DFT results

Formula & Symmetry & Theory & Result \\
\hline
strontium nickel iridium silicide Sr2NiIr3Si4 & P-4m2 & DFT (r2SCAN) & C11 187 GPa; C12 109 GPa; C13 115 GPa; C33 156 GPa; C44 67.8 GPa; C66 31.1 GPa \\
calcium manganese oxide CaMn5O7 & P2_1/m & r²SCAN+U & C46 -2.1 GPa \\
copper zirconium vanadium sulfide CuZrVS4 & Imma & DFT (r2SCAN) & C66 33.3 GPa \\
La2Zn4Ga3Si & P-4m2 & DFT (r2SCAN) & C44 27.2 GPa \\